First-principles data

We ran mBJ on Al8AsPSb6 in Amm2 (+5.4% shear strain between [001] and [100]) (remark: doubtful) and found that its hole mass (harmonic mean over directions) is 0.388 m_e. When MnCuO2 in P-1, No. 2 (pressurized to 2.5 GPa) is calculated with HSE06 hybrid DFT, the net moment is 0.00 μB/atom. We ran HSE06@PBE on ordered Mo0.75W0.25S1.25Se0.75 in P3m1, No. 156 (biaxially strained by -0.8% in the (0001) plane) and found that its calculated smallest direct gap is 2.120 eV. We ran GGA-PBE on Pb2ZrTiO6 in R3m and found that its energy relative to the Pmm2 structure is 6.23 meV/atom. When L12 Cu3Pd (biaxially strained by +1% in the (111) plane) is calculated with MEAM (force field), the energy relative to the unstrained cell is 2.030 meV/atom and the mean in-plane stress, positive in tension is 2.613 GPa. When NiSiAs in F-43m, No. 216 is calculated with MACE-MPA-0 (machine-learned potential) (remark: doubtful: the cell is unstable against strain in DFT), the shear modulus (Hill average) is 16.58 GPa, the Young's modulus (Hill average) is 47.64 GPa, the elastic constant C11 is 164.4 GPa, the elastic constant C12 is 105.9 GPa, the elastic constant C44 is 11.11 GPa and the Poisson's ratio (Hill average) is 0.437. We ran MS2 on GaBeCo2 in Fm-3m, No. 225 (in the Co2MnGa lattice) and found that its mean Fermi velocity is 5.797 10⁵ m/s and its largest spin moment on one atom is 0.000 μB. When PtZrS4 in P3m1, No. 156 is calculated with PBE+D3(BJ), the lowest optical phonon at the zone centre (negative if imaginary) is 27.25 cm⁻¹. When ZnMnHf in Ama2, No. 40 is calculated with PET-OMat-S (machine-learned potential), the shear modulus (Hill average) is 54.45 GPa and the Young's modulus (Hill average) is 143.8 GPa. When Ni3PtGeSi3 in Pm, No. 6 (pressurized to 8 GPa) is calculated with GGA-PBEsol, the longest distance from Ni to its first shell of neighbours is 2.774 Å and the change in volume is -4.013 %. When Al3Zr4 in P6/mmm, No. 191 (biaxially strained by +1.2% in the (0001) plane) is calculated with r2SCAN meta-GGA, the strain normal to the (0001) plane is -0.635 %. We ran PBE0@PBE on a sheet of AsSbSTe2 (+2% biaxial strain in its plane) and found that its calculated smallest direct gap is 1.808 eV.